GeSi10C in P3m1, -3% biaxial strain in the (0001) plane; DFT-r2SCAN; strain along the (0001) plane normal 1.239 %
lanthanum indate (LaInO3) in P63/mmc, +1.2% biaxial strain in the (0001) plane; DFT-HSE06; strain along the (0001) plane normal -1.303 %
Ga6N2P3As in P3m1, +2% biaxial strain in the (0001) plane; DFT-r2SCAN; strain along the (0001) plane normal -0.822 %
Tl2ZrF6 in P-3m1, +1% biaxial strain in the (0001) plane; DFT-r2SCAN; strain along the (0001) plane normal -1.004 %
LaAuSn in P63mc, +2% biaxial strain in the (0001) plane; DFT-r2SCAN; strain along the (0001) plane normal -2.773 %
CaMg5P4 in P-3m1, +1.6% biaxial strain in the (0001) plane; DFT-r2SCAN; strain along the (0001) plane normal -0.878 %
B3P2Sb in P3m1, -0.5% biaxial strain in the (0001) plane; DFT-r2SCAN; strain along the (0001) plane normal 0.109 %
AsSeCl in P3m1, +1.5% biaxial strain in the (0001) plane; HSE06+D3; strain along the (0001) plane normal -0.875 %